Computed values

r2SCAN meta-GGA run on (10-10) hexagonal YPt2In surface in No. 194 finished: work function = 3.95 eV
r2SCAN meta-GGA run on (111) tetragonal Mg3CuAu4 surface in No. 123 finished: work function = 4.12 eV
r2SCAN meta-GGA run on FePt2Cu in I4/mmm, (110) surface finished: work function = 4.63 eV
r²SCAN+rVV10 run on (001) monoclinic TaNi5 surface in No. 12, without spin polarization finished: work function = 4.67 eV